Computed values

We ran DFT-LDA on wurtzite AlN with Mg on 16.7% of the cation sites and Hf on 16.7% of the cation sites ((0001) film at 0% biaxial strain, one quasi-random Al32Mg8Hf8N48 cell, single domain) (remark: not checked against measurements) and found that its elastic constant C11 is 306 GPa, its elastic constant C12 is 144 GPa, its elastic constant C13 is 128 GPa, its elastic constant C33 is 216 GPa and its elastic constant C44 is 96 GPa. When an adsorbed Ag2 cluster on the basal plane of monolayer 1T-HfS₂ (unreacted adsorbed state) is calculated with HSE06+D3(BJ)//r2SCAN+rVV10 (remark: the same calculation in r2SCAN+rVV10 missed its lab check; the program warned about an electronic state), the energy of the heaped or upright form less the flat-lying form is 0.24 eV. When a Zn atom (bonded to 4 O; 3.47 Å from the defect) at an O vacancy holding one H (charge +1; as H on metal; the missing O was bonded to 3 In and 1 Zn; nearest metals In at 2.0 Å, In at 2.3 Å, In at 2.5 Å, Zn at 2.6 Å and Zn at 2.6 Å) in amorphous InZnO_x (In/Zn = 1/1) is calculated with r²SCAN (remark: such values missed their lab check; a learned potential made the glass), the quadrupole coupling C_Q of ⁶⁷Zn is 21.8 MHz and the field-gradient asymmetry η is 0.48. We ran HSE06 (partly with r2SCAN force constants) + T-matrix and Boltzmann transport on the point defect Ga_{C} in 3C-SiC (space group F4̄3m) (q = +2, S = 3/2, without phonon–carrier scattering, n_def = 1×10²⁰ cm⁻³) (remark: the same calculation in r2SCAN missed its lab check on dopants that give free carriers; leaves out scattering by the defect's spin or reorientation; from a small supercell, whose images affect the defect strongly) and found that its mean phonon-defect scattering rate from the mass change alone (2 THz) is 0.32 ns⁻¹, its mean phonon-defect scattering rate from the mass change alone (3 THz) is 2.1 ns⁻¹, its mean phonon-defect scattering rate from the mass change alone (4 THz) is 9.7 ns⁻¹, its mean phonon-defect scattering rate from the mass change alone (6 THz) is 160 ns⁻¹, its mean phonon-defect scattering rate from the mass change alone (8 THz) is 120 ns⁻¹ and its mean phonon-defect scattering rate from the mass change alone (12 THz) is 55 ns⁻¹. We ran LDA on r2SCAN+rVV10 geometries on a short-circuited SrIrO₃/PbTiO₃/SrIrO₃ (001) capacitor with a tetragonal P4mm film and SrO-terminated electrodes (17 cation planes with TiO₂ outermost, SrIrO₃ (Pm-3m perovskite) strained to the film's in-plane cell, sharp-interface monodomain model) (remark: not checked against measurements; carriers spilled into the film in r2SCAN+rVV10, so barriers and fields reflect a pinned band edge, not the interface) and found that its out-of-plane electric field in the film (negative if it opposes the polarization) is -3.8 MV/cm. We ran r2SCAN+rVV10 on antipolar orthorhombic (Pbca) HfO2 with Si on 12.5% of the cation sites, with the dopants clustered on neighbouring sites (fully relaxed Hf₂₈Si₄O₆₄ supercell) and found that its mean Bader charge of Si is 3.30 e, its mean Bader charge of Hf is 2.73 e and its mean Bader charge of O is -1.40 e. When Sn on Al's site in alpha-Al2O3 (space group R-3c) (charge -1) is calculated with r²SCAN, the Bader charge of O (mean over 3 atoms 2.2 Å from the defect's centre) is -1.62 e, the Bader charge of O (mean over 3 atoms 2.4 Å from the defect's centre) is -1.63 e, the Bader charge of Al (mean over 3 atoms 2.9 Å from the defect's centre) is 2.51 e, the Bader charge of Al (one atom 3.0 Å from the defect's centre) is 2.51 e, the Bader charge of O (mean over 3 atoms 3.0 Å from the defect's centre) is -1.68 e and the Bader charge of Al (mean over 2 atoms 3.1 Å from the defect's centre) is 2.51 e. When SiH₃Cl on a free-standing MoS₂ monolayer (non-dissociative adsorption, θ = 0.72 nm⁻²) is calculated with rev-vdW-DF2//r2SCAN+rVV10 (remark: not checked against measurements), the adsorption energy (negative if bound) is -0.27 eV. When amorphous In-Ga-Zn oxide (In:Ga:Zn = 5:1:6) (defect-free) is calculated with HSE06 ΔSCF on r2SCAN geometries (remark: such values missed their lab check; a learned potential made the glass), the change in the mean binding-energy difference O 1s less Ga 2p (relative to crystalline β-Ga2O3, mean over 4 quenched samples) is -0.44 eV, the change in the mean binding-energy difference O 1s less Ga 2p (relative to crystalline β-Ga2O3, lowest of 4 quenched samples) is -0.54 eV, the change in the mean binding-energy difference O 1s less Ga 2p (relative to crystalline β-Ga2O3, highest of 4 quenched samples) is -0.26 eV, the scatter (1σ) of the change in the mean binding-energy difference O 1s less Ga 2p (over 4 quenched samples) is 0.12 eV, the change in the mean binding-energy difference O 1s less In 3d (relative to crystalline In2O3, mean over 4 quenched samples) is -0.07 eV and the change in the mean binding-energy difference O 1s less In 3d (relative to crystalline In2O3, lowest of 4 quenched samples) is -0.09 eV. We ran r2SCAN ΔSCF on r2SCAN+rVV10 geometries on an O atom (in C2H4O; bonded to C, and to Si of the surface) of reacted MeCHO (turned into C3H7O (with CH3 from the slab, on Si)) on CH₃-terminated amorphous SiO₂ (4.1 Si-CH₃ nm⁻²) (coverage = 0.69/nm2) (remark: not checked against measurements; one small patch, and a learned potential made the glass; other products may be lower) and found that its core-level O 1s binding-energy shift (relative to O bonded to C in gaseous MeCHO) is -1.65 eV, its initial-state part of the O 1s shift (relative to O bonded to C in gaseous MeCHO) is -0.32 eV and its final-state (screening) part of the O 1s shift (relative to O bonded to C in gaseous MeCHO) is -1.33 eV. When TiO₂ with a rutile-type crystal structure ((100) film at +1% biaxial strain, space group Pnn2) is calculated with GGA-PBEsol (remark: not checked against measurements), the lowest zone-center optical phonon (24-atom cell, no LO-TO splitting) is 22 cm-1 and the highest zone-center optical phonon (24-atom cell, no LO-TO splitting) is 792 cm-1. We ran r²SCAN on hexagonal LuPdIn (space group P6̄2m) (remark: not checked against measurements) and found that its Fermi surface area summed over both spins is 20.2 Å⁻², its mean Fermi velocity is 5.29 ×10⁵ m/s and its density of states at the Fermi level is 0.676 states/(eV atom). We ran r²SCAN on H on O's site in a stack of amorphous HfO2 between W(110) electrodes with 6.2 more O per nm² (1.3 Å from the electrode's outer plane at interface 1, at a site bonded to 1 Hf + 2 W, 8.8×10¹³ per cm²) (remark: one site in one model) and found that its number of Bader electrons that the electrode gains from the defect is 0.54, its length of the H atom's shortest bond, to W is 1.89 Å and its Bader charge of the H atom is -0.55 e. When the point defect Va_{Ru} in cubic RuAl (space group Pm3̄m) is calculated with r2SCAN + defect scattering theory (remark: not checked against measurements), the residual resistivity in the dilute limit is 6.00 μΩ cm per at.%. We ran RPBE on rescaled r2SCAN geometries on a free-standing 0.96 nm diameter [100] nanowire of cubic TiN (space group Fm3̄m) (32 atoms per unit cell, composition Ti₁₆N₁₆) (remark: its moments gain little, and may vanish with more k-points) and found that its density of states at the Fermi level is 0.523 states/(eV atom). We ran ωB97M-V//ωB97X-D3(BJ) on the reaction AsFCl(g) + e⁻ → AsF⁻(g) + Cl(g) (remark: not checked against measurements) and found that its thermochemical threshold energy at 0 K is 2.30 eV.